Task: estimate the DFT (LDA) result for Y3In5N8 (space group Cmm2, orthorhombic) (lattice fixed to that of Y3Sc5N8).
Answer: theoretical band-gap energy 1.61 eV